Simulation summary

Q: What does r2SCAN give for an O atom (bonded to 1 In, 1 Ga and 1 Zn; 3.19 Å from the defect) at interstitial H (charge +1; as a hydroxyl; nearest metals Zn at 2.5 Å, In at 2.6 Å, In at 2.6 Å, In at 2.7 Å and Ga at 2.9 Å) in reduced-density amorphous InGaZnO$_4$ (ρ = 5.53 g cm⁻³) (remark: such values missed their lab check; a learned potential made the glass)?
A: The ¹⁷O quadrupolar coupling constant C_Q is 5.48 MHz and the η$_Q$ is 0.66.

Q: What does r2SCAN give for an O atom (bonded to 3 In and 1 Zn at 1.98 to 2.19 Å) in amorphous 4:2:3 indium-gallium-zinc oxide (pristine structure from quench run 4) (remark: such values missed their lab check; a learned potential made the glass)?
A: The ¹⁷O quadrupolar coupling constant C_Q is -2.78 MHz and the η$_Q$ is 0.04.

Q: What does LAK on r2SCAN geometries give for an O atom (bonded to 4 In at 2.13 to 2.28 Å) (the lower in coupling of 2 such) in amorphous 4:1:1 indium-gallium-zinc oxide (pristine structure from quench run 2) (remark: such values missed their lab check; a learned potential made the glass)?
A: The ¹⁷O quadrupolar coupling constant C_Q is -1.64 MHz.

Q: What does r2SCAN with semicore states give for an O atom (bonded to 3 In and 1 Ga at 1.88 to 2.26 Å) in amorphous 5:1:6 indium-gallium-zinc oxide (pristine structure from quench run 4) (remark: such values missed their lab check; a learned potential made the glass)?
A: The ¹⁷O quadrupolar coupling constant C_Q is -1.96 MHz.

Q: What does LAK on r2SCAN geometries give for an O atom (bonded to 3 In; 2.95 Å from the defect) at an O vacancy holding one H (charge +1; as H on metal; the missing O was bonded to 4 In; nearest metals In at 1.8 Å, In at 2.6 Å, In at 2.6 Å, In at 3.6 Å and In at 3.6 Å) in a-In$_2$O$_3$ (remark: such values missed their lab check; a learned potential made the glass; includes a lasting rearrangement of the glass)?
A: The ¹⁷O quadrupolar coupling constant C_Q is 4.95 MHz.

Task: estimate the LAK on r2SCAN geometries result for an O atom (bonded to 1 In, 1 Ga and 2 Zn; to 2 In and 1 Ga without the defect; 3.41 Å from the defect) at interstitial H (charge -1; as a hydroxyl; nearest metals In at 2.5 Å, In at 2.6 Å, In at 2.6 Å, In at 2.7 Å and Zn at 3.4 Å) in amorphous 5:1:3 indium-gallium-zinc oxide (remark: such values missed their lab check; a learned potential made the glass; it may ionize in a larger cell; metals trap two of the electrons, and in HSE06 such forms are almost never as stable as charge +1; includes a lasting rearrangement of the glass).
Answer: ¹⁷O quadrupolar coupling constant C_Q -2.79 MHz

Q: What does HSE06 on r2SCAN geometries give for an O atom (bonded to 3 Ga; 3.50 Å from the defect) at interstitial H (charge -1; as a hydroxyl; nearest metals In at 2.6 Å, In at 2.8 Å, Ga at 2.9 Å, Ga at 3.0 Å and Ga at 3.4 Å) in indium gallium oxide (amorphous, 1 In per 2 Ga) (remark: such values missed their lab check; a learned potential made the glass; metals trap two of the electrons, and in HSE06 such forms are almost never as stable as charge +1)?
A: The ¹⁷O quadrupolar coupling constant C_Q is 6.30 MHz.

Q: What does r2SCAN give for an O atom (bonded to 3 In and 1 Zn; to 3 In and 2 Zn without the defect; 3.23 Å from the defect) at an O vacancy holding two H (charge +2; as one H on metal and a hydroxyl; the missing O was bonded to 1 In and 3 Zn; nearest metals Zn at 1.9 Å, Zn at 2.0 Å, Zn at 2.4 Å, In at 2.6 Å and Ga at 3.1 Å) in amorphous 1:1:4 indium-gallium-zinc oxide (remark: such values missed their lab check; a learned potential made the glass)?
A: The ¹⁷O quadrupolar coupling constant C_Q is -0.82 MHz and the η$_Q$ is 0.24.

Q: What does r2SCAN give for an O atom (bonded to 3 In and 1 Ga; 3.48 Å from the defect) at an O vacancy holding two H (charge +2; as one H on metal and a hydroxyl; the missing O was bonded to 1 In and 2 Ga; nearest metals Ga at 1.7 Å, Ga at 2.2 Å, In at 2.4 Å, In at 3.2 Å and Ga at 3.4 Å) in indium gallium oxide (amorphous, 3 In per 1 Ga) (remark: such values missed their lab check; a learned potential made the glass; includes a lasting rearrangement of the glass)?
A: The ¹⁷O quadrupolar coupling constant C_Q is 1.99 MHz and the η$_Q$ is 0.48.

Task: estimate the LAK on r2SCAN geometries result for an O atom (bonded to 2 In, 1 Ga and 1 Zn at 2.00 to 2.18 Å) in amorphous 2:1:2 indium-gallium-zinc oxide (pristine structure from quench run 4) (remark: such values missed their lab check; a learned potential made the glass).
Answer: ¹⁷O quadrupolar coupling constant C_Q 2.65 MHz

Q: What does LAK on r2SCAN geometries give for an O atom (bonded to 2 In and 1 Ga; 3.17 Å from the defect) at an O vacancy (charge 0; the missing O was bonded to 3 In and 1 Ga; nearest metals Ga at 1.8 Å, In at 1.8 Å, In at 2.2 Å, In at 2.5 Å and Ga at 3.3 Å) in indium gallium oxide (amorphous, 1 In per 1 Ga) (remark: such values missed their lab check; a learned potential made the glass)?
A: The ¹⁷O quadrupolar coupling constant C_Q is 5.03 MHz.

Q: What does r2SCAN give for an O atom (bonded to 1 In, 1 Ga and 1 Zn; to 1 In, 1 Ga and 2 Zn without the defect; 2.88 Å from the defect) at an O vacancy holding one H (charge +1; as H on metal; the missing O was bonded to 1 In and 2 Zn; nearest metals Zn at 1.8 Å, In at 2.0 Å, Zn at 2.8 Å, Zn at 2.9 Å and Zn at 3.0 Å) in amorphous In-Ga-Zn oxide (In:Ga:Zn = 1:1:2) (remark: such values missed their lab check; a learned potential made the glass)?
A: The ¹⁷O quadrupolar coupling constant C_Q is 5.37 MHz and the η$_Q$ is 0.43.